| Compound | Space group | Case | Functional | Remark | Axial ⁹¹Zr hyperfine coupling b (A∥ = a + 2b) [MHz] |
|---|---|---|---|---|---|
| monoclinic ZrO2 | P21/c | Ge on Zr's site next to Sr on Zr's site, charge -1, spin 1/2, about C1 symmetry, nucleus: Zr with 7 O at 2.00 to 2.36 Å, 2.15 Å from the atom with the most spin | DD-PBE0 on HSE06 geometries | this charge is never the stable one; the isotropic part lacks core polarization | -0.61 |